First-principles data

[r2SCAN meta-GGA] rhombohedral Pb4Sb2S5Te2 in R-3m, #166, -2.4% [1-100] uniaxial strain, lateral dimensions fixed (remark: doubtful): mean electron effective mass = 0.13 m_e
[vdW-DF-cx] trigonal Ga5AlN6 in P31m, #157: mean electron effective mass = 0.18 m_e
[DFT-LDA] monoclinic ordered Sn0.25Ge0.75Se in Pm, #6: mean electron effective mass = 0.21 m_e
[vdW-DF-cx] rhombohedral ordered Mg0.4Zn0.6O in R3m, #160, -3% [0001] uniaxial strain, lateral dimensions fixed: mean electron effective mass = 0.23 m_e